{"compound": "monoclinic WCoSr2O6", "system": "vanadium substituting for tungsten, 1 of 4 replaced", "method": "LC-ωPBE", "calculated occupied-unoccupied gap [eV]": 5.994, "net μ_spin per cell [μ_B]": 13, "largest local magnetic moment (spin contribution) [μ_B]": 3.209}